Simulation summary

When Al2NP [P3m1, #156] is calculated with PET-OMAD-S (machine-learned potential), the Hill shear modulus is 50.94 GPa, the Hill-averaged Young's modulus is 133.3 GPa, the elastic constant C11 is 169.0 GPa, the elastic constant C12 is 81.92 GPa, the elastic constant C13 is 80.17 GPa and the elastic constant C33 is 229.9 GPa.